First-principles data

At the GFN1-xTB (tight binding) level, Te substituting for Ge (site 2 of 2) in Ge (P43212) (2.08% Te) shows a theoretical ε(lowest unoccupied) − ε(highest occupied) of 0.223 eV. According to PBEsol+DMFT, CoCu8 (#139) has a largest paramagnetic-state d-shell local moment at long times of 1.246 μB, a highest instantaneous on-site magnetic moment of the d electrons of 1.675 μB and a ratio of the quasiparticle effective mass to the band mass of 3.101. According to BEEF-vdW, a neutral C interstitial in WMo8 (I4/mmm) (27-atom cell, W-rich) (remark: doubtful: it includes the strain energy of another functional's geometry) has an E_form of 1.90 eV. At the r2SCAN level, the (100) surface of ReCr2O6 (#136) (t_film = 9.0 Å) shows a work function Φ of 5.76 eV.